Calculated properties

Mg4Sn3O10 (P-1) by r²SCAN -> shear modulus 86 GPa, Young's modulus 217 GPa
DyBi2O4I (P4/mmm) by HSE06 (remark: 4f levels left out) -> theoretical band gap 2.17 eV
CuSiPS(0001) (R3m) by r²SCAN+rVV10 (remark: may be polar) -> surface energy 0.83 J/m²
Ca2BiMnSe4 (P4/mmm) by r²SCAN+rVV10 -> density 5.40 g/cm³, energy above competing phases 154 meV/atom, cohesive energy 3.99 eV/atom, states at Fermi level 0.26 per eV per atom
Sr2Pb (Pnma) by HSE06 -> theoretical least direct gap 0.26 eV
In4C6Te5 (P3m1), temperature: 300 by r²SCAN+rVV10 (remark: without scattering by electrons) -> lattice thermal conductivity in its best direction at 300 K by the Boltzmann equation in r2SCAN 102.70 W/(m K), mean lattice thermal conductivity with one isotope of each element at 300 K by the Boltzmann equation in r2SCAN 73.92 W/(m K), lattice thermal conductivity along a at 300 K by the Boltzmann equation in r2SCAN 102.70 W/(m K), lattice thermal conductivity along b at 300 K by the Boltzmann equation in r2SCAN 102.70 W/(m K), lattice thermal conductivity along c at 300 K by the Boltzmann equation in r2SCAN 0.39 W/(m K)
TiAuAl (P63/mmc) by r²SCAN -> shear modulus 63 GPa, Young's modulus 164 GPa
ZnGaON (P3m1), temperature: 300, grain: 20 by Boltzmann equation in PET-MAD, on a structure that the potential relaxed and DFT didn't -> share of the lattice thermal conductivity that is tunnelling between modes at 300 K by the Boltzmann equation in a learned potential 0.00 %, share of the heat-carrying phonons' scattering that is by four-phonon collisions at 300 K by the Boltzmann equation in a learned potential 8.0 %, free path beyond which half of the heat is carried at 300 K by the Boltzmann equation in a learned potential 360.7 nm, lattice thermal conductivity along a at 300 K by the Boltzmann equation in a learned potential 76.70 W/(m K), lattice thermal conductivity along b at 300 K by the Boltzmann equation in a learned potential 76.70 W/(m K), lattice thermal conductivity along c at 300 K by the Boltzmann equation in a learned potential 65.16 W/(m K)
NiCu2ZnGa (I4mm), (105) surface, no spin by r²SCAN -> surface energy 1.46 J/m²
Pb4MgSeS4 (C2/m) by r²SCAN+rVV10 -> shear modulus 30 GPa, Young's modulus 77 GPa
Rb6ZnTl6Ge6(11-20) (R-3) by PBEsol -> ionization potential 1.86 eV
Hf2ZrO6 (C2/m) by r²SCAN0 -> electronic permittivity 3.51, lowest optical vibration at Γ 79 cm⁻¹, highest vibration at Γ, with the longitudinal shift 989 cm⁻¹
MgGa2GeSb4 (I-4) by HSE06 -> theoretical least direct gap 0.24 eV
W5NiIr4 (Pmma) by r²SCAN -> net moment 0.00 μB per atom
PdPb3Bi2 (P4/nmm) by isotropic Eliashberg theory in r²SCAN -> superconducting temperature by isotropic Eliashberg theory 6.3 K
HfTi5GaBiH2 (P4/mmm) by PBEsol -> bulk modulus 129 GPa